Simulation summary

ScHf3C4 (P2/c) by DFT (r2SCAN) → calculated energy band gap 0.00 eV
Ta4Nb3Zn (P4/mmm) by DFT (r2SCAN) → calculated energy band gap 0.00 eV